{"compound": "Si", "space_group": "Fd-3m", "system": "ordered alloy with arsenic at a site fraction x = 1/16 on the silicon sublattice, Si15As (F-43m), uncharged cell, pure shear stress on (111) along [11-2], other stresses zero", "method": "RPBE", "remark": "not checked against measurements; earlier instabilities weren't tested", "ideal shear strength τ_max (first peak of true stress vs. strain) [GPa]": 7.09, "engineering shear strain γ at the ideal shear strength [%]": 35, "relative change in ideal shear strength τ_max vs. the pure host [%]": -9.1}
{"compound": "AlN", "space_group": "P63mc", "system": "ordered alloy with Ga on 1 of 8 Al sites, wurtzite structure, neutral Al7GaN8 cell of symmetry P3m1, in shear on (10-10) along [-12-10], other stresses relaxed", "method": "RPBE", "remark": "not checked against measurements; earlier instabilities weren't tested", "ideal shear strength τ_max (first peak of true stress vs. strain) [GPa]": 18.3, "engineering shear strain γ at the ideal shear strength [%]": 24.5, "relative change in ideal shear strength τ_max vs. the pure host [%]": 1.6}